| formula | space group | system | method | E_surf [J/m²] |
|---|---|---|---|---|
| C2 Mo1 U1 | Pnma | (110) face | GGA-PBEsol | 2.77 |
| Cd1 Fe4 Ni1 O8 | R3m | (11-20) face | r2SCAN+U | 1.30 |
| lithium lead iodide | P21/m | (100) face | r2SCAN+rVV10 | 0.18 |
| Ir2 Mo1 | Pnma | (210) face | r²SCAN | 3.18 |
| Ge2 Lu1 Ni2 | I4/mmm | (001) face, without spin polarization | r2SCAN+rVV10 | 1.74 |
| Sc3Ni2Ir | P4/mmm | (103) surface, no spin | r2SCAN+rVV10 | 1.80 |
| calcium disilicide | I41/amd | (112) face | r²SCAN | 0.66 |
| As1 Be1 K1 O4 | I-4 | (112) face | r²SCAN | 0.68 |